Calculated properties

MgZrGa2 in P4/mmm by TASK -> calculated band gap 0.00 eV